Simulation summary

PBEsol gives diffusion of the interstitial C along the Σ7 (321)[-111] symmetric tilt grain boundary in CsCl-type RuAl (remark: not checked against measurements) a segregation energy from the same defect in bulk RuAl (negative if bound) of -1.22 eV.